Calculated properties

According to r2SCAN+rVV10, OH-covered Si(111), one OH per surface Si, after OH→F exchange of 2.6 groups per nm² (lateral cell area of 1.15 nm²) (remark: this method missed its lab check on level shifts) has a change in the vacuum level from the unmodified surface, with potentials aligned deep in the slab of 0.61 eV. At the HSE06 on r2SCAN geometries level, an O atom (bonded to 3 Ga; 2.58 Å from the defect) at an O vacancy with two H 3.9 and 4.1 Å away (charge 0; as two H on metals; the missing O was bonded to 3 Ga; the metals nearest to the vacant site are Ga at 2.1 Å, Ga at 2.1 Å, Ga at 2.8 Å, Ga at 2.9 Å and Ga at 2.9 Å) in amorphous In-Ga oxide (In:Ga = 1:5) (remark: such values missed their lab check; a learned potential made the glass; includes a lasting rearrangement of the glass) shows a ¹⁷O NMR quadrupolar coupling parameter C_Q of 5.34 MHz. According to ωB97M-V/SMD//B3LYP-D4, Si-C bond oxidation of the low-k SiCOH model cluster Si(OH)F2-CH3 by aqueous H2O2/F⁻ (3 extra explicit H2O, preassociated etchant at 1 mol/L, multistep oxidation) (remark: this method missed its lab check) has an E_elec(RC) rel. to isolated reactants of -41.6 kJ mol⁻¹, a TS1 electronic energy relative to infinitely separated reactants (Si-O bond forming, H transferring) of -9.1 kJ mol⁻¹, an E_elec rel. to isolated reactants (INT, adduct) of -12.6 kJ mol⁻¹ and an electronic energy ΔE of the product complex referenced to the free reactants of -402.8 kJ mol⁻¹. According to DFT (r2SCAN), an O atom (bonded to 1 Ga and 2 Zn; to 1 Ga and 3 Zn without the defect; 3.51 Å from the defect) at an O vacancy with one H 4.2 Å away (charge -1; as H on metal; the missing O was bonded to 4 Zn; the metals nearest to the vacant site are Zn at 1.5 Å, Zn at 1.7 Å, In at 2.1 Å, Zn at 2.7 Å and Zn at 3.3 Å) in amorphous In-Ga-Zn oxide (In:Ga:Zn = 1:1:4) (remark: not checked against measurements; a learned potential made the glass; it may ionize in a larger cell; metals trap two of the electrons, and in HSE06 such forms are almost never as stable as charge +1; without the cell's charged background, about 0.2 eV higher per unit of positive charge; with the core hole its sign may differ) has an O 1s XPS binding energy shift (initial-state approximation) referenced to the mean of all O sites in the defect-free film of 0.14 eV and an initial-state contribution to the O 1s binding energy shift, referenced to the same atom with no defect present of -0.67 eV.